amorphous indium zinc oxide with an atomic In:Zn ratio of 2:1, In atom (bonded to 5 O; to 6 O without the defect; 2.59 Å from the defect) at an O vacancy holding two H (charge +2; as one H on metal and a hydroxyl; the missing O was bonded to 2 In and 2 Zn; nearest metals Zn at 2.2 Å, In at 2.2 Å, Zn at 2.3 Å, In at 2.6 Å and In at 2.9 Å) by HSE06 on r2SCAN geometries (remark: such values missed their lab check, which had only other elements; a learned potential made the glass; includes a lasting rearrangement of the glass; the sign means little, as η is near 1) -> quadrupole coupling constant C_Q of ¹¹⁵In -253 MHz
amorphous indium gallium oxide with an atomic In:Ga ratio of 2:1, In atom (neighbours O at 2.08, 2.18, 2.19, 2.21 and 2.27 Å; H at 1.91 Å; nearest metal Ga at 3.11 Å; 1.91 Å from the defect) at an O vacancy holding two H (charge 0; as two H on metals; the missing O was bonded to 4 In; nearest metals In at 2.2 Å, In at 2.2 Å, In at 2.3 Å, In at 2.4 Å and Ga at 3.7 Å) by HSE06 on r2SCAN geometries (remark: such values missed their lab check, which had only other elements; a learned potential made the glass) -> quadrupole coupling constant C_Q of ¹¹⁵In 147 MHz, asymmetry ηQ of the quadrupole coupling tensor 0.18
amorphous indium gallium oxide with an atomic In:Ga ratio of 3:1, In atom (neighbours O at 2.12, 2.19, 2.21, 2.22 and 2.41 Å; H at 1.85 Å; nearest metal In at 3.03 Å; 1.85 Å from the defect) at an O vacancy holding one H (charge -1; as H on metal; the missing O was bonded to 3 In and 1 Ga; nearest metals In at 2.1 Å, In at 2.2 Å, Ga at 2.5 Å, In at 2.7 Å and In at 3.6 Å) by DFT-r2SCAN (remark: such values missed their lab check, which had only other elements; a learned potential made the glass; it may ionize in a larger cell; metals trap two of the electrons, and in HSE06 such forms are almost never as stable as charge +1) -> quadrupole coupling constant C_Q of ¹¹⁵In -77 MHz, asymmetry ηQ of the quadrupole coupling tensor 0.49
a-InGaZnO (In:Ga:Zn = 3:2:1), In atom (bonded to 5 O; to 6 O without the defect; 2.73 Å from the defect) at an O vacancy holding one H (charge +1; as H on metal; the missing O was bonded to 2 In, 1 Ga and 1 Zn; nearest metals Ga at 1.9 Å, Zn at 2.1 Å, In at 2.3 Å, In at 2.7 Å and In at 3.2 Å) by DFT-r2SCAN (remark: such values missed their lab check, which had only other elements; a learned potential made the glass) -> quadrupole coupling constant C_Q of ¹¹⁵In 190 MHz, asymmetry ηQ of the quadrupole coupling tensor 0.87
amorphous In-Zn oxide (In:Zn = 5:1), In atom (bonded to 6 O and 1 H; to 6 O without the defect; 2.24 Å from the defect) at interstitial H (charge -1; as H on metal; nearest metals In at 1.8 Å, In at 2.2 Å, In at 2.8 Å, In at 3.0 Å and In at 3.3 Å) by DFT-r2SCAN (remark: such values missed their lab check, which had only other elements; a learned potential made the glass; the structure isn't a minimum in HSE06; usually not the lowest form at this charge) -> quadrupole coupling constant C_Q of ¹¹⁵In -263 MHz, asymmetry ηQ of the quadrupole coupling tensor 0.83
a-InGaZnO (In:Ga:Zn = 3:1:1), In atom (bonded to 5 O at 2.10 to 2.26 Å), non-defective cell, melt-quench realization 6 by r2SCAN with semicore states (remark: such values missed their lab check, which had only other elements; a learned potential made the glass) -> quadrupole coupling constant C_Q of ¹¹⁵In 338 MHz
a-InGaZnO (In:Ga:Zn = 4:1:1), In atom (bonded to 6 O; 3.91 Å from the defect) at interstitial H (charge +1; as a hydroxyl; nearest metals Ga at 2.6 Å, In at 2.6 Å, In at 2.8 Å, In at 3.0 Å and In at 3.3 Å) by DFT-r2SCAN (remark: such values missed their lab check, which had only other elements; a learned potential made the glass; the structure isn't a minimum in HSE06; includes a lasting rearrangement of the glass) -> quadrupole coupling constant C_Q of ¹¹⁵In 116 MHz, asymmetry ηQ of the quadrupole coupling tensor 0.07
amorphous indium gallium oxide with an atomic In:Ga ratio of 1:1, In atom (bonded to 6 O; to 5 O without the defect; 2.67 Å from the defect) at interstitial H (charge +1; as a hydroxyl; nearest metals In at 2.7 Å, In at 2.7 Å, In at 2.8 Å, Ga at 3.0 Å and Ga at 3.4 Å) by DFT-r2SCAN (remark: such values missed their lab check, which had only other elements; a learned potential made the glass) -> quadrupole coupling constant C_Q of ¹¹⁵In -274 MHz, asymmetry ηQ of the quadrupole coupling tensor 0.57
amorphous In-Ga-Zn oxide (In:Ga:Zn = 5:1:3), In atom (bonded to 5 O at 2.09 to 2.23 Å), defect-free, quenched sample 6 by r2SCAN with semicore states (remark: such values missed their lab check, which had only other elements; a learned potential made the glass) -> quadrupole coupling constant C_Q of ¹¹⁵In 267 MHz
amorphous indium gallium oxide with an atomic In:Ga ratio of 1:2, In atom (with a share of the trapped electrons; neighbours O at 2.19, 2.20 and 2.46 Å; nearest metal In at 3.01 Å; 2.85 Å from the defect) at interstitial H (charge -1; as a hydroxyl; nearest metals Ga at 2.5 Å, Ga at 2.6 Å, In at 2.9 Å, In at 3.1 Å and Ga at 3.3 Å) by DFT-r2SCAN (remark: such values missed their lab check, which had only other elements; a learned potential made the glass; it may ionize in a larger cell; metals trap two of the electrons, and in HSE06 such forms are almost never as stable as charge +1) -> quadrupole coupling constant C_Q of ¹¹⁵In 300 MHz, asymmetry ηQ of the quadrupole coupling tensor 0.25
a-InGaZnO (In:Ga:Zn = 2:3:1), In atom (bonded to 6 O; 3.87 Å from the defect) at an O vacancy (charge +2; the missing O was bonded to 1 In and 2 Ga; nearest metals Ga at 1.9 Å, Ga at 2.3 Å, In at 2.5 Å, In at 3.0 Å and Ga at 3.2 Å) by DFT-r2SCAN (remark: such values missed their lab check, which had only other elements; a learned potential made the glass) -> quadrupole coupling constant C_Q of ¹¹⁵In 60 MHz, asymmetry ηQ of the quadrupole coupling tensor 0.34
amorphous phase of InGaZnO4 (3 K/ps quench), In atom (with a share of the trapped electrons; neighbours O at 2.17, 2.19, 2.23, 2.38 and 2.50 Å; nearest metal In at 2.86 Å; 1.93 Å from the defect) at an O vacancy holding one H (charge -1; as H on metal; the missing O was bonded to 2 In and 1 Zn; nearest metals In at 1.8 Å, In at 1.9 Å, Zn at 2.2 Å, Ga at 3.3 Å and Zn at 3.5 Å) by LAK on r2SCAN geometries (remark: such values missed their lab check, which had only other elements; a learned potential made the glass; it may ionize in a larger cell; metals trap two of the electrons, and in HSE06 such forms are almost never as stable as charge +1) -> quadrupole coupling constant C_Q of ¹¹⁵In -224 MHz, asymmetry ηQ of the quadrupole coupling tensor 0.44
amorphous indium zinc oxide with an atomic In:Zn ratio of 1:2, In atom (bonded to 6 O; 2.23 Å from the defect) at an O vacancy with two H 4.3 Å away (charge 0; as two H on metals; the missing O was bonded to 4 In; the metals nearest to the vacant site are In at 2.2 Å, In at 2.7 Å, In at 2.7 Å, In at 2.9 Å and Zn at 3.0 Å) by HSE06 on r2SCAN geometries (remark: such values missed their lab check, which had only other elements; a learned potential made the glass; includes a lasting rearrangement of the glass) -> quadrupole coupling constant C_Q of ¹¹⁵In -156 MHz
amorphous indium zinc oxide with an atomic In:Zn ratio of 1:1, In atom (bonded to 6 O at 2.07 to 2.31 Å), non-defective cell, melt-quench realization 6 by r2SCAN with semicore states (remark: such values missed their lab check, which had only other elements; a learned potential made the glass) -> quadrupole coupling constant C_Q of ¹¹⁵In -232 MHz
a-InGaZnO (In:Ga:Zn = 2:1:2), In atom (bonded to 5 O at 2.08 to 2.25 Å), non-defective cell, melt-quench realization 6 by LAK on r2SCAN geometries (remark: such values missed their lab check, which had only other elements; a learned potential made the glass) -> quadrupole coupling constant C_Q of ¹¹⁵In 122 MHz
a-InGaZnO (In:Ga:Zn = 10:1:1), In atom (bonded to 5 O; 3.43 Å from the defect) at an O vacancy holding two H (charge 0; as two H on metals; the missing O was bonded to 2 Ga and 1 Zn; nearest metals Ga at 1.6 Å, Ga at 2.1 Å, Zn at 2.1 Å, Ga at 3.2 Å and In at 3.5 Å) by HSE06 on r2SCAN geometries (remark: such values missed their lab check, which had only other elements; a learned potential made the glass; includes a lasting rearrangement of the glass) -> quadrupole coupling constant C_Q of ¹¹⁵In 331 MHz